Simulation summary

Calculations on Zr(C2H5)Cp2Cl adsorbed on Al-terminated D023-ZrAl3(110) with rev-vdW-DF2 yield a d(Cl_ads–Al_surf), shortest of 2.50 Å, a d_max(Zr-C) within the adsorbate of 2.54 Å, a max. C-C bond length (adsorbate) of 1.53 Å and a Zr–Cl bond length in the adsorbate of 2.53 Å.